Calculated properties

BaCaO2 (R-3m) | r²SCAN | largest principal effective mass of holes 2.60 m_0 | hole density-of-states effective mass 3.64 m_0 | energy separation between the highest and second-highest valence bands at the VBM k-point 0.10 eV | smallest separation ΔE$_{min}$ to the next band for near-edge hole states 0.05 eV | electron–hole mass asymmetry (larger mean mass divided by smaller) 4.08 | max(⟨m$_e$*⟩, ⟨m$_h$*⟩) 2.22 m_0
orthorhombic Na$_2$TlBO$_3$ (Pmmn) | r²SCAN | largest principal effective mass of holes 2.85 m_0 | energy separation between the highest and second-highest valence bands at the VBM k-point 0.00 eV | smallest splitting between the lowest and next conduction bands near the conduction band minimum 0.00 eV | smallest separation ΔE$_{min}$ to the next band for near-edge hole states 0.00 eV
monoclinic Hg$_2$UO$_4$ (P2/m) | r²SCAN+rVV10 | largest principal effective mass of holes 7.74 m_0 | hole density-of-states effective mass 2.78 m_0 | energy separation between the highest and second-highest valence bands at the VBM k-point 0.71 eV | smallest separation ΔE$_{min}$ to the next band for near-edge hole states 0.13 eV
tetragonal Tl$_4$TiO$_4$ (I4$_1$/a) | r²SCAN | largest principal effective mass of holes 9.51 m_0 | energy separation between the highest and second-highest valence bands at the VBM k-point 0.30 eV | smallest splitting between the lowest and next conduction bands near the conduction band minimum 0.05 eV | smallest separation ΔE$_{min}$ to the next band for near-edge hole states 0.04 eV | magnitude of the exchange splitting of the conduction band edge 0.00 eV | abs(E$_v$↑ − E$_v$↓) 0.00 eV